We ran DFT (LDA) on an ordered Ba0.5Ca0.5N2(110) slab (C2/m, No. 12) and found that its surface energy γ is 0.8 J/m2. We ran DFT-r2SCAN on an Ag2PdO3(10-11) slab (R32, No. 155) (remark: may be polar) and found that its surface energy γ is 0.8 J/m2.